Calculated properties

formula; symmetry; case; theory; remark; theoretical band gap [eV]; observed
ordered Cd0.5Zn0.5O; P4/mmm, tetragonal; at the lattice parameters of MgZnO2; PBE; -; 0.0; -
CuSbOSe; R3m, rhombohedral; -; PBE0; doubtful: the k-points may have missed a band edge, or a crossing of bands; 1.7; -
HfZr2C3; I4/mmm, tetragonal; at the lattice parameters of HfTa2C3; PBE; -; 0.0; -
NiIn3; P4/mmm, tetragonal; -; PBEsol; -; 0.0; -
GaAl4Sb5; Imm2; -0.75% biaxial strain in the (010) plane; HSE06@PBE; -; 1.6; Al0.8Ga0.2Sb (alloy, F-43m): band gap = 1.49 eV (300 K, cast ingot, p-type 8.6e17 to 2.8e18 cm-3, optical)
ordered Sc0.5In0.5N; P4/mmm, tetragonal; +1% strain applied along the [001] axis; r2SCAN; -; 0.9; -
ordered Mg0.5Zn0.5O; P3m1, trigonal; -; revPBE; -; 1.9; Mg0.5Zn0.5O (alloy): band gap = 4.5 eV (film, metastable solid solution)
BN; P6_3/mmc, hexagonal; initial structure: NiAs type; GW (G₀W₀@PBE); -; 2.0; BN (phase not stated): band gap = 6.0 eV
6H-SiC; -; (0001) in-plane biaxial strain of +1.6%, no out-of-plane cell relaxation; mBJ; -; 2.9; unstrained SiC (6H, P63mc): band gap = 2.9 eV (298 K)
Ta2Mo4CN5; P3m1, trigonal; -; r2SCAN; -; 0.0; -
Sr2SnTiO6; Amm2, orthorhombic; -; PBE; -; 2.5; -
GeSe2; -; 2D slab, at the lattice parameters of GeS2; PBEsol; -; 0.3; -